| Formula | Space group | System | Functional | Remark | Calculated band gap [eV] |
|---|---|---|---|---|---|
| Mg4RhCu | I422, No. 97 | [110]–[001] shear strain: +2.25% | optB88-vdW | - | 0.00 |
| GeSi4C | Imm2, No. 44 | using the SnSi4C cell parameters | HSE06 hybrid DFT | doubtful | 0.29 |
| La3YAg4Te8 | P1, No. 1 | - | HISS | - | 1.71 |
| TiSeTe | P3m1, No. 156 | using the MnSeTe cell parameters | rVV10 | - | 0.00 |